1. Ti-V-Au compound Ti<sub>2</sub>VAu (P4/mmm): DFT-HSE06 lowest zone-center optical phonon frequency (negative if imaginary) 118.0 cm^-1
2. TaNiGa (Cmcm), -1% biaxial strain in the (010) plane: DFT-r2SCAN a-axis lattice constant 3.927 Å, lattice parameter b 11.07 Å, c-axis lattice parameter 3.881 Å, calculated density 12.18 g/cc, mean NN distance 2.513 Å, shortest Ta–neighbor distance in the first coordination shell 2.573 Å